Simulation summary

compound; space group; system; experimental value; theory; remark; result
TaNbB₂; R-3m, no. 166; -; -; WC; -; "density of states within about 0.2 eV of the Fermi level 0.202 states/eV per atom; mean Fermi velocity 5.952 10⁵ m/s"
Ca3Y3Sn2; Pmmm; -; -; DFT (PBE); -; density of states within about 0.2 eV of the Fermi level 1.005 states/eV per atom
PbSn; Pm-3m, no. 221; -; -; rSCAN; -; "density of states within about 0.2 eV of the Fermi level 0.559 states/eV per atom; mean Fermi velocity 12.72 10⁵ m/s"
TiNbN2; P4/mmm; +0.8% biaxial strain in the (110) plane; -; DFT-LDA; -; "density of states within about 0.2 eV of the Fermi level 0.467 states/eV per atom; energy relative to the unstrained cell 2.986 meV/atom; mean in-plane stress, positive in tension 6.394 GPa"
LaIr₃Ge₂; P6/mmm, no. 191; +3% [1-100] uniaxial strain; -; r2SCAN meta-GGA; -; "density of states within about 0.2 eV of the Fermi level 0.285 states/eV per atom; energy relative to the unstrained cell 12.67 meV/atom; uniaxial stress, positive in tension 7.495 GPa"
TaNbMo₂; P2/m, no. 10; -; -; revPBE; -; "density of states within about 0.2 eV of the Fermi level 0.654 states/eV per atom; mean Fermi velocity 6.228 10⁵ m/s"
SiGe; I-4m2, no. 119; -; -; DFT (PBEsol); -; "density of states within about 0.2 eV of the Fermi level 0.363 states/eV per atom; mean Fermi velocity 13.40 10⁵ m/s"
AuAgMg₂; Fm-3m, no. 225; -; -; optB88-vdW; -; "density of states within about 0.2 eV of the Fermi level 0.259 states/eV per atom; mean Fermi velocity 13.38 10⁵ m/s"
HfWTi₂Si₄; Pm, no. 6; -; -; rSCAN; -; density of states within about 0.2 eV of the Fermi level 0.489 states/eV per atom
InPbSe; R-3m, no. 166; -; -; rev-vdW-DF2; -; density of states within about 0.2 eV of the Fermi level 0.444 states/eV per atom
WMnO₄; Cmmm, no. 65; -; WMnO4 (P2/c): ordered moment = 4.42 μB (for Mn); DFT (PBE); -; "density of states within about 0.2 eV of the Fermi level 0.263 states/eV per atom; spin polarisation near the Fermi level 50.14 %; largest spin moment on one atom 3.946 μB"
LiAuPbN₂; P-4m2, no. 115; using the LiAgPbN₂ cell parameters; -; PW91; -; density of states within about 0.2 eV of the Fermi level 0.291 states/eV per atom
TaNb₃As₂P₂; Cm, no. 8; +2% equibiaxial strain in (001), other strain components zero; -; revPBE; doubtful; density of states within about 0.2 eV of the Fermi level 0.178 states/eV per atom
Nb₃VWC₅; R3m, no. 160; -; -; r2SCAN meta-GGA; -; density of states within about 0.2 eV of the Fermi level 0.453 states/eV per atom
WNbC2; P4/mmm; on the lattice of TaNbC2; -; DFT (PBE); -; "density of states within about 0.2 eV of the Fermi level 0.426 states/eV per atom; mean Fermi velocity 7.795 10⁵ m/s"
Ni₄GeSi₃; Pm, no. 6; using the Pt₄GeSi₃ cell parameters; -; r2SCAN meta-GGA; -; density of states within about 0.2 eV of the Fermi level 0.336 states/eV per atom